gaseous W(CO)3(NH3), name: amminetricarbonyltungsten by ωB97M-V//ωB97X-D3(BJ) → r.m.s. radius of the attached electron's orbital in the geometry-optimised anion 2.6 angstrom
the gas-phase dissociative ionization e⁻ + Sn(OtBu)4 → Sn(OtBu)3⁺ + OtBu + 2 e⁻ by B2GP-PLYP-D3(BJ)//ωB97X-D3(BJ) (remark: not checked against measurements) → Eth (thermochemical, 0 K) 10.19 eV